Computed values

4H-SiC in P63mc, interstitial Au, 4H polytype, charge +2, spin 1/2, about Cs symmetry, nucleus: C with 3 Si at 1.83 to 1.84 Å and 1 Au at 2.10 Å, with the most spin | PBEsol on HSE06 geometries | isotropic ¹³C hyperfine coupling a: 20.0 MHz | axial ¹³C hyperfine coupling b (A∥ = a + 2b): 25.8 MHz | net spin on the atom (in its Voronoi cell): 0.274 electrons
cubic diamond (carbon), (Ge_C + S_C) complex, charge -1, spin 1/2, about Cs symmetry, nucleus: C with 4 C at 1.53 to 1.55 Å, 2.36 Å from the atom with the most spin, mean of 2 alike | DD-PBE0 on HSE06 geometries | isotropic ¹³C hyperfine coupling a: 25.5 MHz | axial ¹³C hyperfine coupling b (A∥ = a + 2b): 1.18 MHz | net spin on the atom (in its Voronoi cell): 0.018 electrons